Relaxed structures from a DFT study of interstitial O near the interface of orthorhombic Hf0.5Zr0.5O2(100) on amorphous SiO2

They can include metastable forms and reference structures, such as a clean host or a free molecule. Learned potentials proposed many of the starting structures, and made any amorphous part.

A periodic cell (Hf25O175Si37Zr25), relaxed in r2SCAN:
262
Lattice="11.3069 0 0 0.0483 11.343 0 0 0 25.8547" pbc="T T T"
O 9.66 8.002 0.022
O 11.176 10.272 0.029
O 6.713 1.064 0.135
O 2.855 6.012 0.192
O 4.916 7.652 0.249
O 9.288 1.868 0.264
O 0.309 6.779 0.342
O 7.236 8.839 0.27
O 4.866 4.12 0.387
O 2.429 10.926 0.386
Zr 9.089 4.121 0.932
Hf 1.068 4.964 0.929
Zr 2.406 1.843 0.953
Hf 3.537 9.314 1.096
Zr 11.276 8.615 1.2
Hf 5.896 2.776 1.341
Zr 4.631 5.831 1.308
Zr 6.817 10.704 1.274
Hf 10.449 0.61 1.43
Hf 8.213 7.405 1.416
O 8.782 10.729 1.738
O 4.239 1.596 1.777
O 10.893 3.683 1.81
O 6.58 6.199 1.857
O 1.839 8.449 1.897
O 7.67 3.326 2.411
O 2.007 3.422 2.422
O 5.318 10.09 2.428
O 0.923 1.092 2.457
O 8.88 5.613 2.583
O 9.9 7.931 2.576
O 6.474 1.029 2.722
O 3.201 5.595 2.681
O 4.139 7.933 2.688
O 11.021 10.241 2.693
O 0.686 6.119 2.946
O 5.271 4.033 2.989
O 7.471 8.659 2.994
O 3.002 10.722 3.03
O 9.766 1.62 3.096
Zr 4.596 0.516 3.628
Zr 0.242 2.857 3.608
Zr 7.042 5.124 3.649
Zr 2.399 7.33 3.635
Zr 9.252 9.7 3.736
Hf 7.931 1.82 4.007
Hf 3.408 4.083 4.016
Hf 10.29 6.305 4.019
Hf 5.633 8.594 3.99
Hf 1.248 10.883 3.989
O 3.464 1.987 4.447
O 10.307 4.241 4.504
O 5.799 6.531 4.471
O 1.232 8.798 4.52
O 8.06 11.104 4.521
O 0.487 1.286 5.027
O 7.274 3.56 5.05
O 2.731 5.817 5.13
O 9.549 8.099 5.078
O 5.037 10.344 5.063
O 1.65 3.565 5.212
O 8.451 5.835 5.23
O 6.142 1.304 5.293
O 3.925 8.084 5.302
O 10.701 10.381 5.281
O 9.144 2.016 5.74
O 4.66 4.257 5.705
O 0.163 6.532 5.726
O 6.935 8.811 5.707
O 2.451 11.078 5.728
Zr 2.28 1.812 6.283
Zr 9.093 4.089 6.298
Zr 4.554 6.344 6.298
Zr 0.051 8.64 6.296
Zr 6.82 10.903 6.294
Hf 10.341 0.638 6.609
Hf 5.845 2.885 6.643
Hf 8.119 7.431 6.613
Hf 1.347 5.138 6.651
Hf 3.615 9.682 6.656
O 6.417 6.243 7.116
O 8.665 10.806 7.146
O 4.116 1.742 7.18
O 10.93 3.985 7.156
O 1.886 8.569 7.181
O 0.804 1.14 7.601
O 7.609 3.437 7.706
O 3.116 5.667 7.688
O 9.881 7.962 7.683
O 5.388 10.226 7.72
O 6.481 1.166 7.902
O 1.988 3.398 7.896
O 8.783 5.696 7.867
O 4.229 7.979 7.917
O 11.021 10.229 7.873
O 9.738 1.731 8.374
O 5.235 3.981 8.4
O 0.729 6.276 8.357
O 7.499 8.529 8.37
O 3.027 10.843 8.386
Zr 0.172 2.897 8.942
Zr 6.933 5.23 8.917
Zr 2.453 7.414 8.924
Zr 9.198 9.772 8.906
Zr 4.706 0.678 8.954
Hf 10.209 6.437 9.241
Hf 1.18 10.906 9.191
Hf 7.908 1.898 9.291
Hf 3.416 4.065 9.332
Hf 5.689 8.677 9.292
O 5.674 6.62 9.703
O 1.239 8.817 9.799
O 8.018 11.179 9.819
O 3.524 2.016 9.945
O 10.329 4.394 9.862
O 0.642 1.292 10.125
O 2.765 5.823 10.244
O 9.601 8.191 10.29
O 7.292 3.691 10.382
O 8.413 5.977 10.424
O 4.972 10.447 10.382
O 1.557 3.59 10.51
O 10.642 10.476 10.454
O 6.13 1.452 10.561
O 3.832 8.21 10.626
O 9.128 2.11 10.975
O 6.886 8.883 10.988
O 4.651 4.291 11.081
O 0.127 6.643 11.077
O 2.241 10.935 11.073
Zr 9.015 4.229 11.496
Zr 4.45 6.386 11.513
Zr 11.332 8.789 11.457
Zr 2.16 1.723 11.565
Zr 6.768 10.949 11.607
Hf 1.155 5.126 11.925
Hf 8.181 7.538 11.869
Hf 9.945 0.519 12.007
Hf 3.607 9.803 11.969
Hf 5.945 3.029 12.078
O 6.399 6.295 12.19
O 10.822 3.875 12.534
O 8.464 10.746 12.487
O 0.477 1.435 12.693
O 1.954 8.656 12.686
O 2.842 5.998 12.761
O 3.568 0.792 12.875
O 9.858 8.155 12.886
O 2.217 3.357 12.966
O 8.818 5.774 12.99
O 6.199 1.196 13.067
O 10.991 10.273 13.073
O 7.497 3.781 13.196
O 5.234 10.312 13.167
O 4.645 7.613 13.303
Si 10.93 2.568 13.521
O 9.539 1.783 13.559
O 4.713 3.31 13.623
Si 6.129 7.117 13.646
O 7.313 8.171 13.606
Si 4.906 0.491 13.768
O 2.282 9.596 13.801
O 0.745 5.754 13.861
Si 10.233 9.217 14.058
Si 3.232 3.467 14.24
Si 7.889 5.088 14.159
Si 2.242 6.056 14.322
O 6.551 5.901 14.671
O 0.14 8.522 14.886
O 0.201 2.854 14.977
O 3.036 4.862 15.048
O 2.478 7.369 15.237
Si 1.688 8.75 15.174
O 9.136 9.588 15.172
O 4.832 0.682 15.386
O 2.921 2.334 15.375
O 8.811 4.944 15.482
O 0.418 0.369 16.005
Si 11.232 1.891 16.238
Si 4.139 1.864 16.319
O 9.642 1.771 16.548
O 5.093 3.173 16.534
O 9.529 7.342 16.504
O 1.806 9.61 16.529
Si 9.225 8.932 16.668
Si 9.45 5.744 16.754
O 10.847 5.012 17.139
Si 0.581 10.537 17.117
O 7.532 3.099 17.326
O 10.504 9.694 17.36
O 0.65 2.639 17.476
O 7.82 9.154 17.477
O 3.681 1.421 17.823
Si 8.764 2.21 17.825
Si 6.064 3.581 17.761
O 8.625 5.557 18.115
Si 11.122 3.814 18.215
O 6.097 5.151 18.196
O 0.965 11.256 18.509
O 8.168 0.91 18.575
O 9.754 3.103 18.764
Si 7.103 8.923 18.94
O 5.589 2.708 19.039
Si 7.349 5.812 19.033
O 5.485 9.057 19.204
Si 4.246 1.846 19.305
O 7.344 7.387 19.338
O 0.682 4.334 19.44
O 1.316 6.909 19.735
Si 8.487 0.099 19.932
O 7.809 9.999 19.926
Si 0.352 10.931 19.975
O 4.65 0.509 20.098
O 0.529 9.35 20.117
O 10.112 11.273 20.055
O 3.308 2.681 20.356
Si 1.193 5.454 20.439
O 3.089 8.777 20.425
O 7.5 5.076 20.456
Si 1.567 8.248 20.615
Si 4.699 8.808 20.625
O 2.663 5.115 20.982
O 1.032 0.424 21.13
O 8.019 0.98 21.183
O 5.112 4.346 21.201
Si 3.598 3.897 21.428
O 5.17 7.447 21.371
Si 4.694 0.175 21.688
Si 6.601 4.63 21.719
O 0.194 5.553 21.711
O 5.099 9.953 21.702
O 1.119 7.957 22.149
O 7.254 3.287 22.309
O 3.287 0.426 22.387
Si 7.266 1.685 22.394
O 5.769 1.09 22.47
Si 1.712 0.65 22.563
O 6.487 5.781 22.856
Si 0.459 6.65 22.874
Si 5.445 7.023 22.915
O 3.411 3.64 23.024
O 1.404 2.133 23.14
O 4.071 6.674 23.678
O 10.395 6.82 23.703
O 1.237 10.923 23.674
O 8.086 1.368 23.761
O 6.144 8.226 23.768
O 1.599 6.206 23.91
Si 2.518 2.846 24.126
Si 2.816 6.952 24.699
O 3.305 1.727 24.969
O 2.639 8.482 25.186
Si 7.915 1.892 25.258
Si 10.168 6.459 25.283
Si 5.852 8.678 25.275
Si 1.13 11.103 25.262
O 1.866 3.59 25.468
O 10.662 4.804 25.505
O 7.428 3.399 25.613
O 5.182 10.107 25.654
O 0.579 1.23 25.779
O 8.62 5.91 25.821

A periodic cell (Hf25O175Si37Zr25), relaxed in r2SCAN:
262
Lattice="11.3069 0 0 0.0483 11.343 0 0 0 25.8547" pbc="T T T"
O 9.685 7.994 0.002
O 11.185 10.274 0.031
O 6.729 1.071 0.157
O 2.875 6.009 0.16
O 4.946 7.651 0.222
O 7.264 8.843 0.247
O 9.305 1.885 0.281
O 0.344 6.784 0.311
O 4.874 4.116 0.399
O 2.444 10.92 0.37
Zr 9.112 4.126 0.942
Hf 1.092 4.977 0.943
Zr 2.42 1.846 0.953
Hf 3.556 9.298 1.05
Zr 11.295 8.61 1.187
Zr 4.645 5.84 1.294
Zr 6.833 10.696 1.27
Hf 10.465 0.615 1.435
Hf 5.91 2.781 1.358
Hf 8.23 7.403 1.395
O 8.798 10.743 1.737
O 4.252 1.597 1.775
O 10.917 3.688 1.821
O 6.598 6.197 1.849
O 1.864 8.446 1.873
O 7.69 3.325 2.426
O 2.028 3.417 2.439
O 5.318 10.09 2.401
O 0.939 1.095 2.461
O 8.899 5.614 2.577
O 9.912 7.932 2.556
O 6.485 1.026 2.741
O 3.208 5.59 2.663
O 4.164 7.92 2.651
O 11.04 10.241 2.683
O 0.702 6.129 2.928
O 5.289 4.034 3.001
O 7.484 8.681 2.96
O 3.011 10.729 3.03
O 9.787 1.622 3.107
Zr 4.598 0.516 3.621
Zr 0.263 2.86 3.617
Zr 7.062 5.123 3.648
Zr 2.426 7.336 3.618
Zr 9.272 9.705 3.721
Hf 7.95 1.821 4.018
Hf 3.43 4.086 4.022
Hf 10.308 6.309 4.011
Hf 5.65 8.599 3.959
Hf 1.259 10.891 3.984
O 3.493 1.994 4.455
O 10.332 4.247 4.509
O 5.821 6.538 4.461
O 1.241 8.8 4.491
O 8.091 11.107 4.524
O 0.509 1.292 5.039
O 5.067 10.347 5.035
O 7.296 3.565 5.06
O 2.753 5.823 5.126
O 9.571 8.099 5.055
O 1.68 3.564 5.233
O 8.471 5.839 5.216
O 6.179 1.306 5.332
O 3.942 8.093 5.256
O 10.713 10.39 5.269
O 4.687 4.26 5.715
O 0.184 6.527 5.714
O 6.96 8.818 5.674
O 2.475 11.089 5.722
O 9.168 2.022 5.751
Zr 2.307 1.812 6.293
Zr 9.112 4.093 6.299
Zr 4.576 6.358 6.283
Zr 0.08 8.64 6.27
Zr 6.856 10.902 6.293
Hf 10.372 0.644 6.614
Hf 8.125 7.437 6.592
Hf 3.66 9.689 6.618
Hf 5.866 2.891 6.663
Hf 1.365 5.142 6.663
O 6.435 6.235 7.103
O 1.935 8.571 7.123
O 4.142 1.749 7.189
O 10.953 3.977 7.163
O 8.682 10.843 7.181
O 0.837 1.133 7.618
O 9.891 7.976 7.646
O 7.63 3.448 7.725
O 3.152 5.658 7.699
O 5.412 10.247 7.676
O 8.787 5.706 7.843
O 11.044 10.226 7.821
O 1.986 3.4 7.948
O 4.286 7.987 7.859
O 6.542 1.166 7.973
O 0.755 6.287 8.334
O 7.515 8.572 8.334
O 9.769 1.758 8.395
O 5.242 3.955 8.427
O 3.081 10.821 8.388
Zr 6.945 5.24 8.918
Zr 2.511 7.444 8.88
Zr 9.226 9.752 8.894
Zr 4.758 0.667 8.965
Zr 0.163 2.897 8.968
Hf 1.224 10.832 9.144
Hf 10.213 6.457 9.184
Hf 5.705 8.717 9.304
Hf 7.942 1.957 9.354
Hf 3.421 4.056 9.351
O 1.212 8.775 9.642
O 5.684 6.619 9.678
O 10.328 4.407 9.805
O 3.522 1.974 9.997
O 8.304 11.311 10.024
O 0.584 1.205 10.146
O 2.722 5.84 10.263
O 9.598 8.18 10.251
O 10.726 10.377 10.346
O 5.188 10.505 10.295
O 7.314 3.725 10.422
O 8.412 6.007 10.405
O 3.897 8.234 10.548
O 6.202 1.498 10.615
O 1.595 3.55 10.636
O 9.273 2.264 11.04
O 4.653 4.314 11.049
O 11.319 6.57 11.018
O 6.976 8.923 10.959
O 2.255 10.842 11.116
Zr 2.175 1.56 11.527
Zr 9.059 4.308 11.485
Zr 4.452 6.426 11.457
Zr 0.146 8.686 11.455
Hf 10.058 0.454 11.633
Zr 6.729 10.989 11.683
Hf 1.231 5.283 11.861
Hf 8.243 7.578 11.867
Hf 5.904 3.08 12.114
O 6.383 6.358 12.161
O 1.849 8.243 12.294
Hf 3.359 9.53 12.32
O 10.87 4.013 12.526
O 8.574 10.411 12.476
O 0.279 1.504 12.63
O 8.392 0.489 12.845
O 3.004 5.822 12.845
O 9.936 8.177 12.901
O 3.408 0.938 13.001
O 8.78 5.815 13.001
O 11.027 10.366 12.953
O 5.988 1.298 13.111
O 5.188 10.387 13.114
O 7.479 3.791 13.236
O 4.627 7.743 13.2
O 1.895 3.294 13.28
Si 0.282 2.896 13.431
O 4.52 3.437 13.575
Si 6.107 7.205 13.589
O 7.304 8.237 13.581
Si 4.752 0.495 13.802
O 0.795 5.873 13.786
Si 10.355 9.311 14.014
Si 7.827 5.139 14.155
O 2.727 9.869 14.191
Si 2.273 6.139 14.336
Si 3.159 3.526 14.398
O 6.478 5.974 14.624
O 0.319 8.749 14.832
O 11.044 2.704 14.888
O 9.223 9.629 15.131
O 2.885 4.901 15.192
O 2.54 7.453 15.211
Si 1.887 8.942 15.196
O 4.746 0.666 15.427
O 2.855 2.36 15.485
O 8.718 4.979 15.489
O 0.374 0.297 15.978
Si 11.072 1.769 16.206
Si 4.093 1.833 16.38
O 9.529 7.362 16.438
O 5.056 3.149 16.539
O 9.519 1.573 16.609
Si 9.229 8.954 16.621
Si 9.424 5.776 16.724
O 1.806 9.559 16.712
O 10.82 5.02 17.06
Si 0.563 10.499 17.151
O 0.554 2.631 17.324
O 7.5 3.076 17.32
O 7.803 9.151 17.421
O 10.467 9.687 17.397
Si 6.039 3.581 17.752
O 3.664 1.403 17.889
Si 8.702 2.171 17.863
Si 11.093 3.813 18.124
O 6.095 5.158 18.147
O 8.636 5.578 18.105
O 0.873 11.337 18.505
O 8.076 0.942 18.69
O 9.739 3.101 18.707
Si 7.089 8.916 18.889
Si 7.338 5.81 19.001
O 5.563 2.747 19.052
O 5.475 9.068 19.179
O 0.678 4.328 19.342
O 7.314 7.381 19.296
Si 4.253 1.85 19.353
O 1.292 6.905 19.688
O 7.809 9.95 19.904
Si 8.452 0.059 19.984
Si 0.324 10.954 19.976
O 4.713 0.533 20.143
O 0.563 9.376 20.076
O 10.077 11.255 20.095
O 3.297 2.662 20.399
O 7.477 5.057 20.418
Si 1.171 5.44 20.372
O 3.097 8.738 20.411
Si 1.562 8.24 20.573
Si 4.705 8.798 20.605
O 2.637 5.103 20.931
O 1 0.445 21.136
O 5.086 4.367 21.203
O 7.977 0.868 21.274
O 5.203 7.442 21.345
Si 3.576 3.91 21.433
Si 4.695 0.161 21.724
Si 6.591 4.615 21.692
O 0.184 5.53 21.659
O 5.085 9.936 21.702
O 1.089 7.943 22.1
O 7.226 3.253 22.26
O 3.267 0.409 22.378
Si 7.239 1.658 22.435
Si 1.697 0.655 22.562
O 5.744 1.061 22.561
O 6.512 5.767 22.832
Si 0.462 6.625 22.829
Si 5.474 7.015 22.889
O 3.387 3.674 23.032
O 1.404 2.137 23.148
O 4.097 6.669 23.649
O 10.408 6.782 23.68
O 6.178 8.215 23.744
O 1.224 10.926 23.672
O 8.095 1.397 23.788
O 1.62 6.2 23.857
Si 2.515 2.853 24.131
Si 2.832 6.939 24.659
O 3.311 1.733 24.964
O 2.666 8.472 25.15
Si 5.883 8.678 25.247
Si 7.926 1.907 25.285
Si 10.193 6.45 25.268
Si 1.137 11.105 25.26
O 1.874 3.589 25.483
O 10.686 4.801 25.518
O 7.435 3.411 25.639
O 5.209 10.104 25.625
O 0.592 1.231 25.784
O 8.642 5.905 25.81

A periodic cell (Hf25O175Si37Zr25), relaxed in r2SCAN:
262
Lattice="11.3069 0 0 0.0483 11.343 0 0 0 25.8547" pbc="T T T"
O 11.184 10.269 0.015
O 6.729 1.065 0.143
O 2.865 6.011 0.15
O 4.93 7.655 0.217
O 7.253 8.838 0.246
O 9.305 1.882 0.278
O 0.334 6.777 0.304
O 4.87 4.113 0.385
O 2.44 10.923 0.371
Zr 2.417 1.84 0.945
Zr 9.11 4.118 0.933
Hf 1.086 4.972 0.936
Hf 3.55 9.308 1.068
Zr 11.294 8.605 1.173
Hf 5.906 2.776 1.342
Zr 4.639 5.838 1.28
Zr 6.833 10.694 1.263
Hf 10.466 0.607 1.423
Hf 8.227 7.396 1.388
O 8.799 10.732 1.723
O 4.252 1.588 1.762
O 10.916 3.681 1.81
O 6.591 6.192 1.839
O 1.857 8.438 1.874
O 0.94 1.084 2.447
O 7.687 3.315 2.41
O 2.026 3.409 2.429
O 5.324 10.078 2.396
O 9.915 7.922 2.545
O 8.894 5.607 2.568
O 6.483 1.018 2.727
O 3.208 5.581 2.652
O 4.159 7.913 2.651
O 11.04 10.231 2.671
O 0.702 6.115 2.919
O 5.288 4.023 2.987
O 7.487 8.666 2.956
O 3.014 10.712 3.008
O 9.788 1.614 3.092
Zr 4.602 0.504 3.61
Zr 0.262 2.85 3.606
Zr 7.06 5.112 3.637
Zr 2.422 7.323 3.612
Zr 9.273 9.691 3.711
Hf 7.95 1.811 4.002
Hf 3.43 4.075 4.008
Hf 10.307 6.297 4.001
Hf 5.652 8.584 3.951
Hf 1.261 10.878 3.969
O 3.495 1.982 4.439
O 10.33 4.236 4.492
O 5.821 6.525 4.452
O 1.247 8.79 4.488
O 8.09 11.095 4.506
O 0.511 1.277 5.017
O 7.295 3.552 5.042
O 9.572 8.086 5.045
O 5.066 10.332 5.02
O 2.755 5.809 5.117
O 1.682 3.551 5.221
O 8.472 5.824 5.208
O 6.178 1.291 5.316
O 3.943 8.078 5.254
O 10.717 10.375 5.255
O 9.17 2.011 5.731
O 4.686 4.247 5.701
O 0.19 6.516 5.702
O 6.963 8.805 5.661
O 2.482 11.077 5.7
Zr 2.311 1.799 6.278
Zr 9.114 4.076 6.286
Zr 4.575 6.342 6.277
Zr 0.079 8.627 6.263
Zr 6.855 10.886 6.277
Hf 10.371 0.63 6.593
Hf 5.861 2.875 6.647
Hf 8.123 7.421 6.581
Hf 3.657 9.677 6.604
Hf 1.371 5.13 6.653
O 10.963 3.964 7.135
O 6.431 6.226 7.095
O 1.933 8.563 7.124
O 4.14 1.732 7.177
O 8.682 10.829 7.155
O 0.836 1.117 7.585
O 9.892 7.954 7.632
O 7.628 3.427 7.696
O 3.153 5.653 7.695
O 5.408 10.232 7.653
O 8.783 5.689 7.838
O 11.036 10.213 7.816
O 2.002 3.387 7.939
O 4.288 7.976 7.858
O 6.531 1.152 7.964
O 0.759 6.275 8.327
O 7.514 8.563 8.313
O 9.773 1.748 8.369
O 5.241 3.95 8.406
O 3.072 10.813 8.371
Zr 0.181 2.874 8.939
Zr 6.941 5.219 8.907
Zr 2.512 7.436 8.878
Zr 9.215 9.744 8.879
Zr 4.752 0.642 8.958
Hf 1.221 10.816 9.136
Hf 10.219 6.44 9.164
Hf 7.946 1.931 9.325
Hf 5.702 8.713 9.285
Hf 3.435 4.039 9.359
O 1.192 8.755 9.643
O 5.722 6.626 9.7
O 10.351 4.384 9.762
O 3.549 1.968 10.012
O 8.287 11.276 9.965
O 0.651 1.211 10.099
O 9.595 8.164 10.238
O 2.732 5.827 10.261
O 5.162 10.472 10.259
O 7.328 3.708 10.37
O 8.419 5.984 10.406
O 10.714 10.387 10.357
O 3.888 8.216 10.539
O 6.21 1.468 10.636
O 1.618 3.545 10.635
O 7.031 8.948 10.928
O 9.277 2.218 11.004
O 4.708 4.322 11.031
O 11.3 6.543 11.018
O 2.235 10.825 11.107
Zr 9.102 4.278 11.445
Zr 0.126 8.667 11.448
Zr 2.172 1.547 11.518
Zr 4.458 6.419 11.455
Hf 9.986 0.419 11.655
Zr 6.73 10.964 11.702
Hf 1.246 5.275 11.848
Hf 8.223 7.553 11.824
Hf 5.936 3.032 12.113
O 6.364 6.386 12.232
O 1.823 8.231 12.291
Hf 3.333 9.534 12.332
O 10.891 4.008 12.488
O 0.241 1.475 12.62
O 8.449 11.187 12.603
O 3.016 5.821 12.844
O 7.93 3.146 12.925
O 9.879 8.123 12.906
O 10.934 10.294 12.94
O 3.395 0.876 12.997
O 8.658 5.702 13.029
O 6.01 1.254 13.123
O 5.169 10.364 13.122
O 4.591 7.799 13.184
O 1.875 3.256 13.274
Si 0.261 2.876 13.405
O 4.458 3.355 13.505
O 7.287 8.38 13.478
Si 6.089 7.349 13.586
Si 4.75 0.476 13.804
O 0.801 5.849 13.779
O 7.068 3.876 13.89
Si 10.316 9.243 14.027
O 2.681 9.851 14.199
Si 2.277 6.119 14.334
Si 3.142 3.489 14.377
Si 7.796 5.34 14.356
O 6.497 6.26 14.759
O 0.289 8.701 14.836
O 11.026 2.734 14.871
O 9.187 9.576 15.139
O 2.9 4.874 15.169
O 2.523 7.431 15.222
Si 1.856 8.914 15.204
O 4.756 0.667 15.428
O 2.865 2.351 15.498
O 8.744 5.175 15.625
O 0.425 0.337 15.956
Si 11.094 1.797 16.185
Si 4.118 1.843 16.382
O 5.086 3.159 16.544
O 9.549 1.572 16.599
O 9.616 7.448 16.64
Si 9.225 9.024 16.678
O 1.767 9.548 16.714
Si 9.501 5.865 16.885
O 10.881 5.064 17.138
Si 0.576 10.555 17.145
O 0.582 2.659 17.298
O 7.539 3.089 17.314
O 7.785 9.209 17.449
O 10.437 9.831 17.399
Si 6.078 3.587 17.755
O 3.697 1.413 17.893
Si 8.732 2.167 17.853
Si 11.131 3.807 18.15
O 6.162 5.164 18.158
O 8.722 5.592 18.255
O 0.848 0.038 18.504
O 8.098 0.935 18.668
O 9.773 3.082 18.706
Si 7.074 8.945 18.914
O 5.597 2.757 19.056
Si 7.365 5.829 19.061
O 5.458 9.078 19.19
O 7.314 7.409 19.302
Si 4.282 1.863 19.356
O 0.716 4.274 19.385
O 1.271 6.882 19.68
O 7.787 9.98 19.935
Si 8.462 0.077 19.983
O 0.572 9.374 20.015
Si 0.334 10.956 19.962
O 4.74 0.548 20.149
O 10.085 11.246 20.098
O 3.315 2.677 20.39
Si 1.178 5.424 20.388
O 3.082 8.708 20.411
O 7.477 5.096 20.486
Si 1.54 8.228 20.55
Si 4.687 8.79 20.612
O 2.651 5.121 20.947
O 1.013 0.424 21.134
O 8.002 0.931 21.249
O 5.093 4.37 21.215
O 5.208 7.439 21.347
Si 3.582 3.917 21.438
Si 4.703 0.164 21.726
Si 6.583 4.625 21.741
O 0.184 5.516 21.666
O 5.052 9.931 21.706
O 1.038 7.953 22.072
O 7.216 3.263 22.308
O 3.279 0.442 22.374
Si 7.253 1.664 22.44
Si 1.704 0.657 22.559
O 5.772 1.036 22.565
Si 0.44 6.632 22.82
O 6.484 5.772 22.882
Si 5.457 7.029 22.899
O 3.386 3.673 23.033
O 1.397 2.138 23.138
O 4.071 6.699 23.644
O 10.386 6.777 23.67
O 6.163 8.234 23.742
O 1.241 10.922 23.665
O 8.117 1.382 23.784
O 1.603 6.228 23.849
Si 2.509 2.851 24.126
Si 2.812 6.959 24.663
O 3.305 1.728 24.955
O 2.642 8.486 25.162
Si 5.869 8.683 25.249
Si 7.931 1.899 25.278
Si 10.182 6.444 25.26
Si 1.139 11.101 25.252
O 1.869 3.587 25.477
O 10.681 4.795 25.506
O 7.436 3.403 25.623
O 5.2 10.11 25.63
O 0.588 1.227 25.771
O 8.635 5.898 25.803
O 9.678 7.99 25.847
